First-principles data

Crystal; Symmetry; Case; Method; Remark; Result
K2Ag2TiS4; C222; ordered, space group C222, 100% unlike pairs; MACE-MPA-0 (machine-learned potential); -; cell volume per atom 26 Å³ per atom
C30H36Br2N2O4; P-1; pressurized to 1.5 GPa; HSE06+D3(BJ); -; computed smallest direct gap 2.759 eV
K2SnAs2; Ibam; -1.6% uniaxial strain along [010]; DFT-r2SCAN; doubtful; harmonic mean of the directional hole effective masses 1.329 mₑ
CaS2C2O6F6; R-3; -; r2SCAN+D3(BJ); doubtful; harmonic mean of the directional hole effective masses 5.540 mₑ